Cd4Zn2Se3S3 [Pc], 2 + 2 superlattice by revPBE+D3(BJ) => average electron effective mass 0.11 m0
Hf₃Ta₃Ti₂ [Pmmm], 1/1 SL by DFT (LDA) => magnetic moment 0.00 μB per atom
MoReS₂TeSe [Pm], 1/1 SL by LDA (VWN) => average DOS within approximately ±0.4 eV of the Fermi level 0.422 states/eV per atom
HfSe₂, two-dimensional crystal, parallel bilayer, Se-on-Se stacking by DFT-PBE => conduction band minimum below the vacuum level 5.03 eV
AsSbSe₂Te, two-dimensional crystal by vdW-DF-cx (remark: doubtful: it includes the strain energy of another functional's geometry) => heat of formation -0.05 eV per atom
InSe, sheet, two layers, parallel, Se over a hollow by hybrid DFT (HSE06) => ionization potential (IP) 6.05 eV
In₂AlGaSSe₃ [P3m1], 2/2 SL by PET-OMat-S+D3(BJ) (machine-learned potential) => heat of formation -0.55 eV per atom
C, two-dimensional crystal by r2SCAN+rVV10 => lattice parameter a 2.457 Å, average nearest-neighbour interatomic distance 1.419 Å, thickness between the outermost atoms 0.000 Å